Simulation summary

orthorhombic LiCaVO<sub>4</sub> in I2<sub>1</sub>2<sub>1</sub>2<sub>1</sub> | r2SCAN | volume: 12 Å³ per atom
orthorhombic CsFeSeF in Ima2 | r2SCAN | density: 4.45 g/cm³ | energy above competing phases: 199 meV/atom | cohesive energy: 3.69 eV/atom
tetragonal Pr<sub>6</sub>Fe<sub>13</sub>Ge in I4/mcm | r2SCAN | density: 7.11 g/cm³ | energy above competing phases: 32 meV/atom | states at Fermi level: 0.74 per eV per atom
cubic rubidium nickel trifluoride | r2SCAN+U | formation energy: -2.6 eV per atom